DFT results

r2SCAN gives BaNiUS3 [Cmcm] a site-resolved magnetic moment (Ni) of -0.31 μ_B and a site-resolved magnetic moment (U) of 2.04 μ_B. HSE06 predicts that PbHg2UO6 [R-3] has a computed smallest direct band-gap energy E_g,dir of 2.89 eV, a computed E_g^SOC of 2.53 eV and a computed E_g^dir (with SOC) of 2.73 eV.